Relaxed structures from a DFT study of the etch step (*O)3Si(OH) + H2O(g) → (*O)2Si(OH)2 + *OH (H2O breaking the Si-O back bond, with a neighbouring group of the surface as the proton's relay) on α-cristobalite SiO2(101) with 4.9 NH2 per nm²

They can include metastable forms, forms that only their symmetry keeps from distorting, and reference structures, such as a clean host or a free molecule. Many lattices were held, and may come from another functional. Learned potentials proposed many of the starting structures, and made any amorphous part.

A slab (25 H, 7 N, 58 O and 32 Si atoms), relaxed in r2SCAN+rVV10 with the first 40 atoms held:
122
Lattice="12.8567 0 0 -2.0524 12.6918 0 0 0 22.5" pbc="T T F"
H 7.08 2.814 6
H 3.353 5.987 6
H -0.375 9.16 6
H 8.755 12.333 6
H 1.73 0.184 6.474
H 10.859 3.357 6.474
H 7.132 6.53 6.474
H 3.405 9.703 6.474
O 5.86 1.102 7.332
O 2.133 4.275 7.332
O 11.262 7.448 7.332
O 7.535 10.621 7.332
Si 6.589 2.542 7.355
Si 2.862 5.715 7.355
Si -0.866 8.888 7.355
Si 8.264 12.061 7.355
Si 2.254 0.295 7.843
O 9.267 0.518 7.774
Si 11.383 3.467 7.843
O 5.539 3.691 7.774
Si 7.656 6.64 7.843
O 1.812 6.864 7.774
Si 3.929 9.813 7.843
O 10.941 10.037 7.774
O 0 2.816 7.898
O 9.129 5.989 7.898
O 5.402 9.162 7.898
O 1.675 12.335 7.898
Si 5.232 0.017 8.345
O 2.383 1.84 8.29
Si 1.505 3.19 8.345
O 11.512 5.013 8.29
Si 10.634 6.363 8.345
O 7.785 8.186 8.29
Si 6.907 9.536 8.345
O 4.058 11.358 8.29
O 7.806 2.577 8.414
O 4.078 5.75 8.414
O 0.351 8.923 8.414
O 9.481 12.096 8.414
Si 9.102 1.719 8.854
O 10.409 2.672 8.868
Si 5.376 4.892 8.851
O 6.681 5.847 8.867
Si 1.65 8.066 8.851
O 2.954 9.02 8.868
Si 10.782 11.239 8.853
O -0.772 12.196 8.866
O 5.257 0.683 9.807
O 1.538 3.821 9.827
O 10.661 6.998 9.827
O 6.933 10.171 9.828
O 5.17 4.318 10.348
O 8.891 1.152 10.355
O 1.446 7.499 10.35
O 10.615 10.67 10.359
Si 4.637 0.466 11.27
O 0.123 2.207 11.345
Si 0.919 3.615 11.298
O 9.274 5.356 11.338
Si 10.056 6.773 11.301
O 5.543 8.533 11.342
Si 6.33 9.945 11.303
O 1.838 11.722 11.314
O 3.599 1.652 11.606
O -0.086 4.837 11.614
O 9.034 7.979 11.64
O 5.304 11.147 11.648
Si 9.449 1.325 11.866
Si 5.731 4.491 11.857
Si 2.013 7.676 11.855
Si -1.703 10.87 11.874
O 10.92 0.677 11.992
O 7.203 3.847 11.989
O 3.481 7.024 11.989
O -0.222 10.253 12.066
O 5.853 0.527 12.332
O 9.565 2.878 12.302
O 5.848 6.046 12.286
O 2.143 9.237 12.271
O -1.614 12.427 12.296
Si 12.434 1.106 12.402
O 2.111 3.639 12.391
Si 8.722 4.259 12.396
O 11.252 6.806 12.387
Si 5.004 7.424 12.395
O 7.527 9.973 12.39
Si 1.324 10.626 12.39
Si 3.416 2.76 12.786
Si -0.291 5.942 12.79
Si 8.845 9.11 12.792
Si 5.07 12.311 12.753
O 8.445 0.538 12.874
O 4.728 3.711 12.865
O 1.008 6.913 12.872
O 10.147 10.072 12.863
N 1.679 11.279 13.943
N -0.217 1.752 13.966
N 8.944 4.912 13.955
N 5.247 8.048 13.96
H -0.386 2.749 14.091
H 8.752 5.902 14.089
H 1.42 12.256 14.091
H 5.056 9.024 14.153
O 4.712 11.644 14.2
N 3.177 1.979 14.283
N -0.535 5.176 14.292
N 8.6 8.406 14.319
H 3.746 11.481 14.276
H 2.201 1.865 14.546
H 11.35 5.079 14.569
H 7.645 8.223 14.606
H 12.25 1.237 14.745
H 1.377 10.736 14.743
H 8.613 4.384 14.751
H 5.005 7.485 14.763
H 3.734 2.267 15.074
H 0.05 5.43 15.074
H 9.2 8.625 15.099
H 7.38 10.307 15.093
H 6.088 11.046 15.401
O 6.828 10.591 15.832

A slab (25 H, 7 N, 58 O and 32 Si atoms), relaxed in r2SCAN+rVV10 with the first 40 atoms held:
122
Lattice="12.8567 0 0 -2.0524 12.6918 0 0 0 22.5" pbc="T T F"
H 7.08 2.814 6
H 3.353 5.987 6
H -0.375 9.16 6
H 8.755 12.333 6
H 1.73 0.184 6.474
H 10.859 3.357 6.474
H 7.132 6.53 6.474
H 3.405 9.703 6.474
O 5.86 1.102 7.332
O 2.133 4.275 7.332
O 11.262 7.448 7.332
O 7.535 10.621 7.332
Si 6.589 2.542 7.355
Si 2.862 5.715 7.355
Si -0.866 8.888 7.355
Si 8.264 12.061 7.355
Si 2.254 0.295 7.843
O 9.267 0.518 7.774
Si 11.383 3.467 7.843
O 5.539 3.691 7.774
Si 7.656 6.64 7.843
O 1.812 6.864 7.774
Si 3.929 9.813 7.843
O 10.941 10.037 7.774
O 0 2.816 7.898
O 9.129 5.989 7.898
O 5.402 9.162 7.898
O 1.675 12.335 7.898
Si 5.232 0.017 8.345
O 2.383 1.84 8.29
Si 1.505 3.19 8.345
O 11.512 5.013 8.29
Si 10.634 6.363 8.345
O 7.785 8.186 8.29
Si 6.907 9.536 8.345
O 4.058 11.358 8.29
O 7.806 2.577 8.414
O 4.078 5.75 8.414
O 0.351 8.923 8.414
O 9.481 12.096 8.414
Si 5.377 4.895 8.849
Si 9.1 1.717 8.856
O 10.407 2.668 8.87
O 6.682 5.847 8.866
Si 1.649 8.067 8.85
O 2.954 9.02 8.865
Si 10.782 11.239 8.854
O -0.771 12.194 8.865
O 5.296 0.652 9.828
O 1.515 3.828 9.825
O 10.648 7.007 9.822
O 6.993 10.153 9.823
O 5.16 4.331 10.344
O 8.858 1.127 10.351
O 1.439 7.51 10.352
O 10.612 10.683 10.362
H 5.383 11.948 10.892
Si 4.619 0.561 11.288
O 0.011 2.271 11.327
Si 0.849 3.655 11.282
Si 10.002 6.848 11.289
Si 6.292 9.978 11.265
O 9.171 5.459 11.352
O 5.511 8.565 11.363
O 5.187 11.156 11.41
O 1.845 11.811 11.407
O 3.529 1.744 11.478
O -0.128 4.907 11.571
O 9.018 8.094 11.582
Si 9.386 1.387 11.873
Si 5.681 4.523 11.863
Si 1.974 7.717 11.864
Si -1.74 10.929 11.883
O 10.841 0.714 12.047
O 7.149 3.872 12.021
O 3.439 7.063 12.03
O -0.251 10.338 12.102
O 9.54 2.964 12.196
O 5.805 6.079 12.29
O 2.097 9.282 12.262
O -1.67 12.497 12.265
O 5.763 0.815 12.39
Si 12.364 1.163 12.399
O 2.015 3.654 12.404
Si 8.669 4.319 12.387
O 11.191 6.856 12.384
Si 4.968 7.46 12.41
O 7.457 10.041 12.387
Si 1.303 10.681 12.427
Si 3.348 2.786 12.722
O 4.635 3.767 12.837
Si -0.347 5.99 12.766
Si 8.788 9.187 12.769
O 8.359 0.671 12.89
O 0.948 6.966 12.871
O 10.089 10.156 12.871
Si 6.875 0.57 13.53
N -0.248 1.818 13.956
N 8.906 4.921 13.966
N 5.207 8.093 13.979
N 1.652 11.288 13.998
H -0.397 2.819 14.074
H 8.747 5.917 14.108
H 5.018 9.079 14.122
N 3.159 1.937 14.193
H 3.655 11.537 14.211
H 1.382 12.262 14.15
N -0.594 5.196 14.255
N 8.558 8.393 14.262
O 4.583 11.847 14.294
H 2.2 1.869 14.521
H 11.286 5.082 14.515
H 7.582 8.266 14.518
O 6.726 1.795 14.62
H 12.223 1.316 14.744
H 8.481 4.392 14.718
H 4.867 7.559 14.767
H 1.347 10.729 14.786
H 3.8 2.164 14.94
H -0.03 5.462 15.047
H 9.103 8.698 15.054
H 6.814 1.495 15.527

A slab (25 H, 7 N, 58 O and 32 Si atoms), relaxed in r2SCAN+rVV10 with the first 40 atoms held:
122
Lattice="12.8567 0 0 -2.0524 12.6918 0 0 0 22.5" pbc="T T F"
H 7.08 2.814 6
H 3.353 5.987 6
H -0.375 9.16 6
H 8.755 12.333 6
H 1.73 0.184 6.474
H 10.859 3.357 6.474
H 7.132 6.53 6.474
H 3.405 9.703 6.474
O 5.86 1.102 7.332
O 2.133 4.275 7.332
O 11.262 7.448 7.332
O 7.535 10.621 7.332
Si 6.589 2.542 7.355
Si 2.862 5.715 7.355
Si -0.866 8.888 7.355
Si 8.264 12.061 7.355
Si 2.254 0.295 7.843
O 9.267 0.518 7.774
Si 11.383 3.467 7.843
O 5.539 3.691 7.774
Si 7.656 6.64 7.843
O 1.812 6.864 7.774
Si 3.929 9.813 7.843
O 10.941 10.037 7.774
O 0 2.816 7.898
O 9.129 5.989 7.898
O 5.402 9.162 7.898
O 1.675 12.335 7.898
Si 5.232 0.017 8.345
O 2.383 1.84 8.29
Si 1.505 3.19 8.345
O 11.512 5.013 8.29
Si 10.634 6.363 8.345
O 7.785 8.186 8.29
Si 6.907 9.536 8.345
O 4.058 11.358 8.29
O 7.806 2.577 8.414
O 4.078 5.75 8.414
O 0.351 8.923 8.414
O 9.481 12.096 8.414
Si 5.375 4.891 8.845
Si 10.781 11.242 8.846
Si 9.103 1.718 8.854
O 10.407 2.675 8.864
O 6.682 5.841 8.868
Si 1.651 8.065 8.853
O 2.958 9.024 8.876
O -0.77 12.193 8.867
O 5.252 0.672 9.817
O 1.55 3.826 9.822
O 10.664 6.992 9.834
O 6.923 10.143 9.842
O 8.904 1.14 10.346
O 5.143 4.29 10.328
O 10.587 10.678 10.344
O 1.468 7.489 10.352
Si 4.669 0.423 11.299
O 0.142 2.2 11.333
Si 0.951 3.599 11.297
O 9.259 5.366 11.343
Si 10.079 6.758 11.317
O 5.806 8.235 11.268
Si 6.345 9.767 11.304
O 2.024 11.604 11.324
H 4.254 10.562 11.403
O 3.518 1.506 11.649
O -0.05 4.817 11.633
O 9.082 7.966 11.705
O 5.135 10.765 11.741
Si 9.476 1.322 11.848
Si 5.756 4.364 11.818
Si -1.692 10.886 11.841
O 7.244 3.738 11.864
Si 2.049 7.656 11.855
O -0.203 10.271 11.948
O 10.939 0.648 11.972
O 3.525 7.013 11.975
O 9.658 2.891 12.236
O 5.866 0.625 12.343
Si 8.73 4.209 12.344
O 2.183 9.214 12.268
O -1.577 12.436 12.283
Si 12.446 1.099 12.386
O 2.161 3.614 12.372
O 5.853 5.88 12.356
O 11.277 6.768 12.404
Si 5.068 7.3 12.377
O 7.524 9.975 12.394
Si 1.321 10.584 12.395
Si 3.406 2.667 12.797
O 4.817 3.494 12.816
Si -0.254 5.922 12.806
Si 8.856 9.139 12.797
O 10.15 10.117 12.841
O 8.47 0.605 12.877
O 1.051 6.885 12.869
Si 6.98 0.528 13.506
N -0.22 1.752 13.949
N 8.817 4.804 13.946
N 5.15 8.083 13.884
H 4.989 11.067 13.892
N 1.38 11.144 13.994
H 6.193 2.484 14.122
H -0.389 2.749 14.07
H 8.311 5.667 14.12
H 0.788 11.931 14.226
N -0.5 5.18 14.316
H 6.067 8.145 14.314
N 8.555 8.421 14.325
N 3.119 2.125 14.367
H 2.298 11.273 14.407
O 4.762 11.866 14.39
O 6.719 1.779 14.523
H 2.173 1.863 14.615
H 11.399 5.109 14.639
H 4.442 7.889 14.577
H 12.25 1.242 14.732
H 8.585 4.134 14.67
H 9.312 7.843 14.676
H 3.828 1.703 14.946
H 0.148 5.336 15.072
H 8.291 9.066 15.061

A slab (25 H, 7 N, 58 O and 32 Si atoms), relaxed in r2SCAN+rVV10 with the first 40 atoms held:
122
Lattice="12.8567 0 0 -2.0524 12.6918 0 0 0 22.5" pbc="T T F"
H 7.08 2.814 6
H 3.353 5.987 6
H -0.375 9.16 6
H 8.755 12.333 6
H 1.73 0.184 6.474
H 10.859 3.357 6.474
H 7.132 6.53 6.474
H 3.405 9.703 6.474
O 5.86 1.102 7.332
O 2.133 4.275 7.332
O 11.262 7.448 7.332
O 7.535 10.621 7.332
Si 6.589 2.542 7.355
Si 2.862 5.715 7.355
Si -0.866 8.888 7.355
Si 8.264 12.061 7.355
Si 2.254 0.294 7.843
O 9.266 0.518 7.774
Si 11.383 3.467 7.843
O 5.539 3.691 7.774
Si 7.656 6.64 7.843
O 1.812 6.864 7.774
Si 3.929 9.813 7.843
O 10.942 10.037 7.774
O 0 2.816 7.898
O 9.129 5.989 7.898
O 5.402 9.162 7.898
O 1.675 12.335 7.898
Si 5.232 0.017 8.345
O 2.383 1.84 8.29
Si 1.505 3.19 8.345
O 11.512 5.013 8.29
Si 10.634 6.363 8.345
O 7.785 8.186 8.29
Si 6.907 9.536 8.345
O 4.058 11.358 8.29
O 7.806 2.577 8.414
O 4.078 5.75 8.414
O 0.351 8.923 8.414
O 9.48 12.096 8.414
Si 1.65 8.068 8.848
Si 9.101 1.716 8.858
O 10.408 2.67 8.866
Si 5.377 4.893 8.85
O 6.683 5.843 8.869
O 2.957 9.018 8.869
Si 10.782 11.24 8.855
O -0.771 12.196 8.867
O 5.26 0.698 9.798
O 1.53 3.823 9.827
O 10.676 6.995 9.825
O 6.922 10.169 9.828
O 8.89 1.155 10.359
O 5.167 4.325 10.355
O 1.434 7.516 10.352
O 10.623 10.681 10.365
Si 4.628 0.529 11.258
O 0.077 2.235 11.35
Si 0.893 3.63 11.291
Si 10.056 6.817 11.299
O 5.742 8.338 11.299
Si 6.343 9.853 11.298
O 9.211 5.436 11.357
O 1.933 11.745 11.383
O 3.476 1.646 11.503
O -0.098 4.862 11.601
O 9.079 8.058 11.608
O 5.157 10.89 11.642
Si 2.021 7.689 11.848
Si 9.426 1.379 11.869
Si 5.716 4.435 11.869
O 3.499 7.049 11.932
Si -1.695 10.905 11.878
O 10.876 0.691 12.047
O 7.202 3.816 12.006
O -0.197 10.322 12.062
O 9.612 2.953 12.218
O 5.786 0.844 12.321
O 2.141 9.241 12.299
O -1.633 12.466 12.288
Si 12.399 1.131 12.41
O 2.088 3.658 12.389
Si 8.72 4.292 12.389
O 5.789 5.949 12.416
O 11.253 6.827 12.388
Si 5.028 7.375 12.379
O 7.534 9.988 12.389
Si 1.353 10.648 12.416
H 5.016 11.081 12.587
Si 3.354 2.707 12.732
Si -0.29 5.962 12.783
Si 8.861 9.149 12.793
O 8.391 0.71 12.917
O 4.728 3.585 12.851
O 1.027 6.911 12.868
O 10.167 10.111 12.883
Si 6.883 0.686 13.486
N 5.202 8.068 13.935
N -0.221 1.785 13.971
N 8.924 4.901 13.967
N 1.682 11.286 13.985
H -0.389 2.783 14.088
H 8.722 5.885 14.127
H 4.923 9.033 14.065
H 1.367 12.25 14.127
N 3.117 1.889 14.212
H 6.148 2.624 14.169
H 3.655 11.666 14.238
O 4.609 11.906 14.173
N -0.537 5.198 14.287
N 8.623 8.376 14.294
H 2.139 1.797 14.481
O 6.645 1.892 14.559
H 11.347 5.1 14.563
H 7.655 8.31 14.591
H 8.594 4.337 14.74
H 4.876 7.52 14.721
H 12.239 1.28 14.753
H 1.381 10.725 14.772
H 3.695 2.131 15.004
H 0.049 5.448 15.068
H 9.229 8.61 15.066
